Simulation summary

With binary-encounter-Bethe (BEB) theory on G0W0 levels//ωB97X-D3(BJ), we obtain for gaseous Zr(NHMe)(OMe)3 (name: trimethoxo(methylamido)zirconium) (remark: not checked against measurements) a total cross section for ionization by electron impact at 10 eV of 0.260 Å², a total cross section for ionization by electron impact at 12 eV of 1.44 Å², a total cross section for ionization by electron impact at 15 eV of 3.75 Å², a total cross section for ionization by electron impact at 20 eV of 9.27 Å², a total cross section for ionization by electron impact at 30 eV of 17.1 Å² and a total cross section for ionization by electron impact at 50 eV of 23.9 Å².
With binary-encounter-Bethe (BEB) theory on G0W0 levels//ωB97X-D3(BJ), we obtain for gaseous AlF2 (name: aluminium difluoride) (remark: not checked against measurements) a total cross section for ionization by electron impact at 10 eV of 0.0190 Å², a total cross section for ionization by electron impact at 12 eV of 0.196 Å², a total cross section for ionization by electron impact at 15 eV of 0.433 Å², a total cross section for ionization by electron impact at 20 eV of 1.35 Å², a total cross section for ionization by electron impact at 30 eV of 2.87 Å² and a total cross section for ionization by electron impact at 50 eV of 4.30 Å².
Calculations on gaseous Hf(NMe2)(OH)3 (name: (dimethylamido)trihydroxohafnium) with binary-encounter-Bethe (BEB) theory on G0W0 levels//ωB97X-D3(BJ) (remark: not checked against measurements) yield a total cross section for ionization by electron impact at 10 eV of 0.314 Å², a total cross section for ionization by electron impact at 12 eV of 0.863 Å², a total cross section for ionization by electron impact at 15 eV of 2.94 Å², a total cross section for ionization by electron impact at 20 eV of 7.11 Å², a total cross section for ionization by electron impact at 30 eV of 13.0 Å² and a total cross section for ionization by electron impact at 50 eV of 18.2 Å².
With binary-encounter-Bethe (BEB) theory on Hartree-Fock orbitals with an ωB97M-V threshold, we obtain for gaseous WF (name: tungsten monofluoride) (remark: not checked against measurements; its ionization threshold is unsure) a total cross section for ionization by electron impact at 10 eV of 0.437 Å² and a total cross section for ionization by electron impact at 12 eV of 1.21 Å².
With binary-encounter-Bethe (BEB) theory on G0W0 levels//ωB97X-D3(BJ), we obtain for gaseous Hf(NMe2)3(OH) (name: tris(dimethylamido)(hydroxo)hafnium) (remark: not checked against measurements) a total cross section for ionization by electron impact at 10 eV of 1.05 Å², a total cross section for ionization by electron impact at 12 eV of 2.48 Å², a total cross section for ionization by electron impact at 15 eV of 5.78 Å², a total cross section for ionization by electron impact at 20 eV of 13.2 Å², a total cross section for ionization by electron impact at 30 eV of 23.5 Å² and a total cross section for ionization by electron impact at 50 eV of 31.9 Å².
Calculations on gaseous WHF4 (name: tetrafluorohydridotungsten) with binary-encounter-Bethe (BEB) theory on G0W0 levels//ωB97X-D3(BJ) (remark: not checked against measurements) yield a total cross section for ionization by electron impact at 10 eV of 0.0271 Å², a total cross section for ionization by electron impact at 12 eV of 0.120 Å², a total cross section for ionization by electron impact at 15 eV of 0.303 Å², a total cross section for ionization by electron impact at 20 eV of 1.74 Å², a total cross section for ionization by electron impact at 30 eV of 4.64 Å² and a total cross section for ionization by electron impact at 50 eV of 7.59 Å².
Calculations on gaseous Ti(NMe2)2(OH)2 (name: bis(dimethylamido)dihydroxotitanium) with binary-encounter-Bethe (BEB) theory on G0W0 levels//ωB97X-D3(BJ) (remark: not checked against measurements) yield a total cross section for ionization by electron impact at 10 eV of 0.514 Å², a total cross section for ionization by electron impact at 12 eV of 1.39 Å², a total cross section for ionization by electron impact at 15 eV of 3.86 Å², a total cross section for ionization by electron impact at 20 eV of 9.37 Å², a total cross section for ionization by electron impact at 30 eV of 17.3 Å² and a total cross section for ionization by electron impact at 50 eV of 24.0 Å².
Calculations on gaseous ScCp2Br (name: bromobis(cyclopentadienyl)scandium) with binary-encounter-Bethe (BEB) theory on Hartree-Fock orbitals with an ωB97M-V threshold (remark: not checked against measurements) yield a total cross section for ionization by electron impact at 10 eV of 0.550 Å², a total cross section for ionization by electron impact at 12 eV of 2.57 Å², a total cross section for ionization by electron impact at 15 eV of 5.74 Å², a total cross section for ionization by electron impact at 20 eV of 11.7 Å², a total cross section for ionization by electron impact at 30 eV of 20.3 Å² and a total cross section for ionization by electron impact at 50 eV of 27.1 Å².
With binary-encounter-Bethe (BEB) theory on G0W0 levels//ωB97X-D3(BJ), we obtain for gaseous HfCl3(OPh) (name: trichloro(phenoxo)hafnium) (remark: not checked against measurements) a total cross section for ionization by electron impact at 10 eV of 0.201 Å², a total cross section for ionization by electron impact at 12 eV of 0.866 Å², a total cross section for ionization by electron impact at 15 eV of 4.17 Å², a total cross section for ionization by electron impact at 20 eV of 10.8 Å², a total cross section for ionization by electron impact at 30 eV of 20.0 Å² and a total cross section for ionization by electron impact at 50 eV of 27.3 Å².
With binary-encounter-Bethe (BEB) theory on G0W0 levels//ωB97X-D3(BJ), we obtain for gaseous GaCl2(AsH3) (name: (arsine)dichlorogallium) (remark: not checked against measurements) a total cross section for ionization by electron impact at 10 eV of 0.250 Å², a total cross section for ionization by electron impact at 12 eV of 0.904 Å², a total cross section for ionization by electron impact at 15 eV of 3.17 Å², a total cross section for ionization by electron impact at 20 eV of 7.12 Å², a total cross section for ionization by electron impact at 30 eV of 11.9 Å² and a total cross section for ionization by electron impact at 50 eV of 15.2 Å².
With binary-encounter-Bethe (BEB) theory on G0W0 levels//ωB97X-D3(BJ), we obtain for gaseous TiCl4(PMe3) (name: tetrachloro(trimethylphosphine)titanium) (remark: not checked against measurements) a total cross section for ionization by electron impact at 10 eV of 0.0890 Å², a total cross section for ionization by electron impact at 12 eV of 0.829 Å², a total cross section for ionization by electron impact at 15 eV of 4.70 Å², a total cross section for ionization by electron impact at 20 eV of 12.2 Å², a total cross section for ionization by electron impact at 30 eV of 22.1 Å² and a total cross section for ionization by electron impact at 50 eV of 29.6 Å².
With binary-encounter-Bethe (BEB) theory on G0W0 levels//ωB97X-D3(BJ), we obtain for gaseous RhH(PF3)4 (name: hydridotetrakis(trifluorophosphine)rhodium) (remark: not checked against measurements) a total cross section for ionization by electron impact at 10 eV of 0.124 Å², a total cross section for ionization by electron impact at 12 eV of 0.632 Å², a total cross section for ionization by electron impact at 15 eV of 1.93 Å², a total cross section for ionization by electron impact at 20 eV of 5.66 Å², a total cross section for ionization by electron impact at 30 eV of 14.5 Å² and a total cross section for ionization by electron impact at 50 eV of 23.9 Å².
Calculations on gaseous AlBr3(PMe3) (name: tribromo(trimethylphosphine)aluminium) with binary-encounter-Bethe (BEB) theory on G0W0 levels//ωB97X-D3(BJ) (remark: not checked against measurements) yield a total cross section for ionization by electron impact at 10 eV of 0.0288 Å², a total cross section for ionization by electron impact at 12 eV of 1.83 Å², a total cross section for ionization by electron impact at 15 eV of 6.05 Å², a total cross section for ionization by electron impact at 20 eV of 13.2 Å², a total cross section for ionization by electron impact at 30 eV of 22.3 Å² and a total cross section for ionization by electron impact at 50 eV of 28.4 Å².
Calculations on gaseous Zr(SiH3)4 (name: tetrakis(silyl)zirconium) with binary-encounter-Bethe (BEB) theory on G0W0 levels//ωB97X-D3(BJ) (remark: not checked against measurements) yield a total cross section for ionization by electron impact at 10 eV of 0.480 Å², a total cross section for ionization by electron impact at 12 eV of 2.06 Å², a total cross section for ionization by electron impact at 15 eV of 6.49 Å², a total cross section for ionization by electron impact at 20 eV of 13.2 Å², a total cross section for ionization by electron impact at 30 eV of 21.1 Å² and a total cross section for ionization by electron impact at 50 eV of 25.2 Å².
Calculations on gaseous SnH3I (name: trihydridoiodotin) with binary-encounter-Bethe (BEB) theory on G0W0 levels//ωB97X-D3(BJ) (remark: not checked against measurements) yield a total cross section for ionization by electron impact at 10 eV of 0.0643 Å², a total cross section for ionization by electron impact at 12 eV of 1.02 Å², a total cross section for ionization by electron impact at 15 eV of 3.18 Å², a total cross section for ionization by electron impact at 20 eV of 6.14 Å², a total cross section for ionization by electron impact at 30 eV of 9.50 Å² and a total cross section for ionization by electron impact at 50 eV of 11.1 Å².
With binary-encounter-Bethe (BEB) theory on Hartree-Fock orbitals with an ωB97M-V threshold, we obtain for gaseous SbMe2(OSiMe3) (name: dimethyl(trimethylsiloxo)antimony) (remark: not checked against measurements) a total cross section for ionization by electron impact at 10 eV of 0.372 Å², a total cross section for ionization by electron impact at 12 eV of 1.09 Å², a total cross section for ionization by electron impact at 15 eV of 2.91 Å², a total cross section for ionization by electron impact at 20 eV of 8.31 Å², a total cross section for ionization by electron impact at 30 eV of 15.9 Å² and a total cross section for ionization by electron impact at 50 eV of 22.0 Å².